{"compound": "TaTiSi4", "space_group": "F222", "system": "(110) slab, slab thickness = 8.3 Å", "method": "LDA", "remark": "doubtful: it includes the strain energy of another functional's geometry", "surface energy [J/m2]": 2.89}
{"compound": "Zr2HfN3", "space_group": "P21/m", "system": "(100) slab, slab thickness = 5.6 Å", "method": "PBE", "surface energy [J/m2]": 2.47}
{"compound": "CdPt3", "space_group": "Pm-3m", "system": "(111) surface, 6.9 Å film", "method": "SevenNet-l3i5 (machine-learned potential)", "surface energy [J/m2]": 1.25}
{"compound": "Cu2SnS3", "space_group": "Cc", "system": "(010) surface, 17.1 Å film", "method": "PBEsol", "surface energy [J/m2]": 0.50}